Computed values

ZrNiSi [C2/m] was studied in PBEsol, where its bulk modulus K equals 174 GPa.
VPt₂Al [Fm3̄m] (at the lattice parameters of VNi₂Al) was studied in PBEsol (remark: doubtful: two programs disagree under PBEsol), where its net magnetic moment μ equals 0.01 μ_B/atom.
CsRbCaH₄ [I4mm] was studied in PBEsol, where its θD from elastic constants equals 243.3 K.
Within HISS+SOC, TiCuSiP [P4/nmm] (at the lattice parameters of ZrCuSiP) is found to have a calculated energy band gap of 0.00 eV.
MgTiPd₂ [Fm3̄m] was studied in HSE06, where its elastic constant C44 equals 60.89 GPa, its polycrystalline Poisson's ratio ν (Hill average) equals 0.374, its polycrystalline longitudinal sound velocity equals 4.965 km/s, its polycrystalline shear wave velocity equals 2.228 km/s and its θD from elastic constants equals 299.2 K.
HgGa₄Sb₄Te [R3m] was studied in PET-OMat-S (machine-learned potential), where its bulk modulus K equals 40 GPa.
LuTi₂Ga₄ [I4/mmm] (+1.2% strain applied along the [001] axis) was studied in r2SCAN+D3(BJ)-ATM, where its mean atomic volume equals 17.1 Å³/atom.
Within MS-PBEl, SrPdNi₄ [P6̄m2] is found to have a calculated energy band gap of 0.00 eV.